Calculated properties

compound & case & functional & remark & result \\
\hline
O vacancy with added S near the amorphous HfO$_{2}$/amorphous In$_{3}$GaZn$_{2}$O$_{8}$ interface & 0.1 Å into the amorphous HfO2 from interface 1 & r²SCAN & one site in one model; the glass itself may hold the carrier; includes a wider rearrangement of the stack; the same calculation in HSE06 missed its lab check & (+4/+2) charge transition level above the VBM of amorphous In$_{3}$GaZn$_{2}$O$_{8}$ 0.57 eV; (+2/0) charge transition level above the VBM of amorphous In$_{3}$GaZn$_{2}$O$_{8}$ 0.69 eV \\
near-interfacial V_O in an amorphous Al$_{2}$O$_{3}$/In$_{3}$GaZn$_{2}$O$_{8}$ bilayer, both layers amorphous & 1.3 Å into the amorphous Al2O3 from interface 1 & HSE & one site in one model; one charge is only metastable; this method missed its lab check & (+1/0) charge transition level above the VBM of amorphous In$_{3}$GaZn$_{2}$O$_{8}$ 2.71 eV \\